First-principles data

MgNiZn (Imma), at 12 GPa
functional: PET-OMat-S (machine-learned potential)
atomic volume: 13.2 A^3/atom

Co3Pd2Ni2 (R3m, no. 160), +1.6% biaxial strain parallel to (0001)
functional: DFT (PBE)
theoretical band gap: 0.00 eV

La2Mn3AuSi4 (P-4m2, no. 115), +1.5% (001) biaxial strain, out-of-plane dimension fixed
functional: DFT-LDA
remark: doubtful
D(E) averaged from about 0.2 eV below to about 0.2 eV above EF: 0.848 states/eV per atom
highest spin magnetic moment among all atomic sites: 2.706 μ_B
strain-induced change in total energy: 5.750 meV atom⁻¹

AgCuAu (I4mm, no. 107), at 16 GPa
functional: r2SCAN meta-GGA
atomic volume: 14.1 A^3/atom

TaNbCN (R3m, no. 160), under +6.75% shear between [1-100] and [0001]
functional: WC
D(E) averaged from about 0.2 eV below to about 0.2 eV above EF: 0.300 states/eV per atom
average vF: 7.460 10⁵ m/s

AlInGa2Sb4 (Pm, no. 6), -1.6% biaxial strain parallel to (001)
functional: DFT (PBE)
remark: doubtful: the k-mesh, or the interpolation on it, may be too coarse
lattice parameter c: 9.048 Å
ρ_calc: 5.160 g/cm³
average nearest-neighbour interatomic distance: 2.695 Å
smallest first-neighbour distance of indium: 2.808 Å
d_max from In to its first coordination shell: 2.842 Å
perpendicular strain ε⊥ along the (001) normal: 0.913 %

SD-Li2PNO2
functional: r2SCAN meta-GGA
static dielectric constant: 6.3

IrSi2 (Fm-3m, no. 225), uniaxial [001] strain of +2.4%, laterally clamped
functional: AM05
D(E) averaged from about 0.2 eV below to about 0.2 eV above EF: 0.354 states/eV per atom
average vF: 7.870 10⁵ m/s